Simulation summary

scalar-relativistic MP2 predicts that an isolated neutral Mo–Pb atom pair (lowest electronic state found, head-on collision, by centre-of-mass energy) (remark: not checked against measurements; lacks spin-orbit coupling, which matters here) has a distance of closest approach (at 1 eV) of 2.178 Å, a distance of closest approach (at 3 eV) of 2.033 Å, a distance of closest approach (at 10 eV) of 1.809 Å, a distance of closest approach (at 30 eV) of 1.563 Å and a distance of closest approach (at 100 eV) of 1.258 Å.

scalar-relativistic Hartree-Fock predicts that an isolated pair of neutral Al and Rb atoms (lowest electronic state found, head-on collision, by centre-of-mass energy) (remark: not checked against measurements) has a distance of closest approach (at 1000 eV) of 0.503 Å and a distance of closest approach (at 3000 eV) of 0.327 Å.

scalar-relativistic MP2 predicts that an isolated neutral Se–Xe atom pair (lowest electronic state found, head-on collision, by centre-of-mass energy) (remark: not checked against measurements) has a distance of closest approach (at 1 eV) of 2.367 Å, a distance of closest approach (at 3 eV) of 2.067 Å, a distance of closest approach (at 10 eV) of 1.790 Å, a distance of closest approach (at 30 eV) of 1.522 Å, a distance of closest approach (at 100 eV) of 1.209 Å and a distance of closest approach (at 300 eV) of 0.933 Å.

scalar-relativistic PBE0 gives an isolated neutral N–Pd atom pair (lowest electronic state found, head-on collision, by centre-of-mass energy) (remark: not checked against measurements) a distance of closest approach (at 1000 eV) of 0.4306 Å and a distance of closest approach (at 3000 eV) of 0.2791 Å.

scalar-relativistic LDA predicts that an isolated neutral P–I atom pair (lowest electronic state found, head-on collision, by centre-of-mass energy) (remark: not checked against measurements) has a distance of closest approach (at 1 eV) of 1.825 Å, a distance of closest approach (at 3 eV) of 1.753 Å, a distance of closest approach (at 10 eV) of 1.602 Å, a distance of closest approach (at 30 eV) of 1.388 Å, a distance of closest approach (at 100 eV) of 1.090 Å and a distance of closest approach (at 300 eV) of 0.817 Å.

scalar-relativistic PBE0 predicts that an isolated neutral Mo–Rh atom pair (lowest electronic state found, head-on collision, by centre-of-mass energy) (remark: not checked against measurements) has a distance of closest approach (at 1 eV) of 1.742 Å, a distance of closest approach (at 3 eV) of 1.663 Å, a distance of closest approach (at 10 eV) of 1.519 Å, a distance of closest approach (at 30 eV) of 1.343 Å, a distance of closest approach (at 100 eV) of 1.119 Å and a distance of closest approach (at 300 eV) of 0.907 Å.

scalar-relativistic MP2 gives an isolated pair of neutral Mo and Pd atoms (lowest electronic state found, head-on collision, by centre-of-mass energy) (remark: not checked against measurements; less sure, as one determinant describes the pair poorly) a distance of closest approach (at 1 eV) of 1.874 Å and a distance of closest approach (at 3 eV) of 1.782 Å.

scalar-relativistic LDA gives an isolated neutral Ar–Ru atom pair (lowest electronic state found, head-on collision, by centre-of-mass energy) (remark: not checked against measurements) a distance of closest approach (at 1000 eV) of 0.562 Å and a distance of closest approach (at 3000 eV) of 0.3847 Å.

scalar-relativistic r²SCAN gives an isolated pair of neutral Cr and Sb atoms (lowest electronic state found, head-on collision, by centre-of-mass energy) (remark: not checked against measurements) a distance of closest approach (at 1 eV) of 1.972 Å, a distance of closest approach (at 3 eV) of 1.861 Å, a distance of closest approach (at 10 eV) of 1.657 Å, a distance of closest approach (at 30 eV) of 1.409 Å, a distance of closest approach (at 100 eV) of 1.124 Å and a distance of closest approach (at 300 eV) of 0.857 Å.

scalar-relativistic PBE0 predicts that an isolated neutral Zr–Os atom pair (lowest electronic state found, head-on collision, by centre-of-mass energy) (remark: not checked against measurements; lacks spin-orbit coupling, which matters here) has a distance of closest approach (at 1 eV) of 1.638 Å, a distance of closest approach (at 3 eV) of 1.599 Å, a distance of closest approach (at 10 eV) of 1.506 Å, a distance of closest approach (at 30 eV) of 1.362 Å and a distance of closest approach (at 100 eV) of 1.153 Å.

scalar-relativistic CCSD(T) predicts that an isolated pair of neutral K and Y atoms (lowest electronic state found, head-on collision, by centre-of-mass energy) (remark: not checked against measurements) has a distance of closest approach (at 1 eV) of 2.561 Å, a distance of closest approach (at 3 eV) of 2.169 Å, a distance of closest approach (at 10 eV) of 1.779 Å, a distance of closest approach (at 30 eV) of 1.438 Å, a distance of closest approach (at 100 eV) of 1.091 Å and a distance of closest approach (at 300 eV) of 0.817 Å.

scalar-relativistic r²SCAN gives an isolated neutral V–Cu atom pair (lowest electronic state found, head-on collision, by centre-of-mass energy) (remark: not checked against measurements) a distance of closest approach (at 1000 eV) of 0.518 Å and a distance of closest approach (at 3000 eV) of 0.3594 Å.

scalar-relativistic MP2 gives an isolated pair of neutral Ca and Ga atoms (lowest electronic state found, head-on collision, by centre-of-mass energy) (remark: not checked against measurements) a distance of closest approach (at 1 eV) of 2.259 Å, a distance of closest approach (at 3 eV) of 1.987 Å, a distance of closest approach (at 10 eV) of 1.632 Å, a distance of closest approach (at 30 eV) of 1.305 Å, a distance of closest approach (at 100 eV) of 0.997 Å and a distance of closest approach (at 300 eV) of 0.737 Å.

scalar-relativistic Hartree-Fock gives an isolated neutral Cr–Cs atom pair (lowest electronic state found, head-on collision, by centre-of-mass energy) (remark: not checked against measurements) a distance of closest approach (at 1 eV) of 2.762 Å, a distance of closest approach (at 3 eV) of 2.264 Å, a distance of closest approach (at 10 eV) of 1.830 Å, a distance of closest approach (at 30 eV) of 1.488 Å, a distance of closest approach (at 100 eV) of 1.150 Å and a distance of closest approach (at 300 eV) of 0.881 Å.

scalar-relativistic CCSD(T) gives an isolated neutral C–Ne atom pair (lowest electronic state found, head-on collision, by centre-of-mass energy) (remark: not checked against measurements) a distance of closest approach (at 1000 eV) of 0.2438 Å and a distance of closest approach (at 3000 eV) of 0.1331 Å.

scalar-relativistic LDA predicts that an isolated neutral H–Sn atom pair (lowest electronic state found, head-on collision, by centre-of-mass energy) (remark: not checked against measurements) has a distance of closest approach (at 1 eV) of 1.212 Å, a distance of closest approach (at 3 eV) of 1.134 Å, a distance of closest approach (at 10 eV) of 0.972 Å, a distance of closest approach (at 30 eV) of 0.762 Å, a distance of closest approach (at 100 eV) of 0.526 Å and a distance of closest approach (at 300 eV) of 0.3545 Å.

scalar-relativistic LDA predicts that an isolated pair of neutral Ar and In atoms (lowest electronic state found, head-on collision, by centre-of-mass energy) (remark: not checked against measurements) has a distance of closest approach (at 1000 eV) of 0.586 Å and a distance of closest approach (at 3000 eV) of 0.3964 Å.

scalar-relativistic LDA gives an isolated neutral Ta–Os atom pair (lowest electronic state found, head-on collision, by centre-of-mass energy) (remark: not checked against measurements) a distance of closest approach (at 300 eV) of 0.976 Å, a distance of closest approach (at 1000 eV) of 0.757 Å and a distance of closest approach (at 3000 eV) of 0.578 Å.

scalar-relativistic ωB97M-V gives an isolated pair of neutral Co and Ba atoms (lowest electronic state found, head-on collision, by centre-of-mass energy) (remark: not checked against measurements) a distance of closest approach (at 1 eV) of 1.936 Å, a distance of closest approach (at 3 eV) of 1.742 Å, a distance of closest approach (at 10 eV) of 1.530 Å, a distance of closest approach (at 30 eV) of 1.320 Å, a distance of closest approach (at 100 eV) of 1.075 Å and a distance of closest approach (at 300 eV) of 0.860 Å.

scalar-relativistic r²SCAN predicts that an isolated neutral Mg–Y atom pair (lowest electronic state found, head-on collision, by centre-of-mass energy) (remark: not checked against measurements) has a distance of closest approach (at 1000 eV) of 0.4954 Å and a distance of closest approach (at 3000 eV) of 0.323 Å.

scalar-relativistic Hartree-Fock gives an isolated neutral Mg–Bi atom pair (lowest electronic state found, head-on collision, by centre-of-mass energy) (remark: not checked against measurements) a distance of closest approach (at 300 eV) of 0.821 Å, a distance of closest approach (at 1000 eV) of 0.571 Å and a distance of closest approach (at 3000 eV) of 0.3944 Å.

scalar-relativistic ωB97M-V gives an isolated pair of neutral Ru and Ir atoms (lowest electronic state found, head-on collision, by centre-of-mass energy) (remark: not checked against measurements) a distance of closest approach (at 300 eV) of 0.957 Å, a distance of closest approach (at 1000 eV) of 0.729 Å and a distance of closest approach (at 3000 eV) of 0.536 Å.

scalar-relativistic CCSD(T) predicts that an isolated neutral Br–Hf atom pair (lowest electronic state found, head-on collision, by centre-of-mass energy) (remark: not checked against measurements) has a distance of closest approach (at 300 eV) of 0.914 Å and a distance of closest approach (at 1000 eV) of 0.675 Å.

scalar-relativistic MP2 gives an isolated neutral Li–Ne atom pair (lowest electronic state found, head-on collision, by centre-of-mass energy) (remark: not checked against measurements) a distance of closest approach (at 1000 eV) of 0.1731 Å and a distance of closest approach (at 3000 eV) of 0.0871 Å.

scalar-relativistic PBE0 gives an isolated neutral Cu–Hf atom pair (lowest electronic state found, head-on collision, by centre-of-mass energy) (remark: not checked against measurements) a distance of closest approach (at 300 eV) of 0.854 Å, a distance of closest approach (at 1000 eV) of 0.646 Å and a distance of closest approach (at 3000 eV) of 0.4715 Å.

scalar-relativistic ωB97M-V gives an isolated neutral Ag–In atom pair (lowest electronic state found, head-on collision, by centre-of-mass energy) (remark: not checked against measurements) a distance of closest approach (at 1 eV) of 2.055 Å, a distance of closest approach (at 3 eV) of 1.939 Å, a distance of closest approach (at 10 eV) of 1.736 Å, a distance of closest approach (at 30 eV) of 1.504 Å, a distance of closest approach (at 100 eV) of 1.229 Å and a distance of closest approach (at 300 eV) of 0.968 Å.

scalar-relativistic r²SCAN gives an isolated neutral Nb–In atom pair (lowest electronic state found, head-on collision, by centre-of-mass energy) (remark: not checked against measurements) a distance of closest approach (at 1000 eV) of 0.698 Å and a distance of closest approach (at 3000 eV) of 0.4943 Å.

scalar-relativistic r²SCAN gives an isolated neutral Ga–Pb atom pair (lowest electronic state found, head-on collision, by centre-of-mass energy) (remark: not checked against measurements; lacks spin-orbit coupling, which matters here) a distance of closest approach (at 1 eV) of 2.004 Å, a distance of closest approach (at 3 eV) of 1.881 Å, a distance of closest approach (at 10 eV) of 1.666 Å, a distance of closest approach (at 30 eV) of 1.430 Å and a distance of closest approach (at 100 eV) of 1.163 Å.

scalar-relativistic Hartree-Fock gives an isolated neutral Cs–Tl atom pair (lowest electronic state found, head-on collision, by centre-of-mass energy) (remark: not checked against measurements) a distance of closest approach (at 300 eV) of 1.062 Å, a distance of closest approach (at 1000 eV) of 0.794 Å and a distance of closest approach (at 3000 eV) of 0.581 Å.

scalar-relativistic ωB97M-V predicts that an isolated neutral Mn–Tl atom pair (lowest electronic state found, head-on collision, by centre-of-mass energy) (remark: not checked against measurements; lacks spin-orbit coupling, which matters here) has a distance of closest approach (at 1 eV) of 2.233 Å, a distance of closest approach (at 3 eV) of 2.023 Å, a distance of closest approach (at 10 eV) of 1.732 Å, a distance of closest approach (at 30 eV) of 1.457 Å and a distance of closest approach (at 100 eV) of 1.149 Å.

scalar-relativistic MP2 predicts that an isolated pair of neutral Cs and Au atoms (lowest electronic state found, head-on collision, by centre-of-mass energy) (remark: not checked against measurements) has a distance of closest approach (at 3000 eV) of 0.574 Å.

scalar-relativistic ωB97M-V predicts that an isolated neutral Ne–Tl atom pair (lowest electronic state found, head-on collision, by centre-of-mass energy) (remark: not checked against measurements; lacks spin-orbit coupling, which matters here) has a distance of closest approach (at 1 eV) of 2.144 Å, a distance of closest approach (at 3 eV) of 1.859 Å, a distance of closest approach (at 10 eV) of 1.555 Å, a distance of closest approach (at 30 eV) of 1.292 Å and a distance of closest approach (at 100 eV) of 1.013 Å.